{"compound": "wurtzite OZn", "space_group": "P63mc", "system": "silver substituting for zinc, most favourable atomic arrangement for each defect charge", "measured": "OZn (P63mc): defect level above the valence band = 200 meV (for Ag, acceptor, approximate)", "method": "HSEsol", "remark": "not checked against measurements", "(0/-) defect level above the top of the valence band [eV]": 1.14, "pressure dependence of the (0/-1) level above EV, d(ET − EV)/dP [meV/GPa]": 1, "pressure coefficient of EC − ε(0/-1) [meV/GPa]": 13}